First-principles data

wurtzite AlN (P63mc), K on Al's site, net spin 1 μB at charge +1 and 0 μB at charge 0; DD-r²SCAN (remark: the spin is unsure; may be a broken-symmetry spin state); configuration coordinate displacement ΔQ for the +1/0 transition 1.92 amu^½ Å; maximum atomic displacement between charge states +1 and 0 0.20 angstrom
otherwise clean InAs(110), reaction Cl* → Cl(g) (desorption of a radical) at a surface In atom, a neighbouring As bears nothing, 1.57 nm² cell; r²SCAN+rVV10; length of the In-Cl bond to be cleaved, before cleavage 2.40 angstrom
Ta2O5 (amorphous, 4.7 surface OH per nm²), C atom (in C7H12HfNO; bonded to 3 H and N; one of 2 alike) of the adsorbed product of the step O-Hf(C5H5)(NMe2)2* + H2O → O-Hf(C5H5)(NMe2)(OH)* + HNMe2 (earlier: HfCp(NMe2)3 binds at O-H and loses NMe2 as HNMe2), coverage 0.79 × 10¹⁴ cm⁻²; r²SCAN ΔSCF on r²SCAN+rVV10 geometries (remark: its lab check passed, but had no case like this; one small patch, and a learned potential made the glass; the surface is metastable, as it has a lower form; the product may have lower forms); binding energy Eb of the carbon 1s level with respect to the vacuum level of the surface without adsorbates (calibrated to one measured line) 290.20 eV
5-coordinated surface site of ScF3 (100), reaction Sc* + 3 F* + 3 NH3(g) → Sc vacancy + Sc(NH2)3(g) + 3 HF(g) at a top Sc atom (originally bonded to 5 F), lateral cell area of 1.62 nm²; ωB97M-V//r²SCAN+rVV10 (remark: r2SCAN+rVV10 missed its lab check on which materials etch; includes a rearrangement of the surface; the vacancy's form may be peculiar to r2SCAN+rVV10); net reaction energy per atom removed 9.49 eV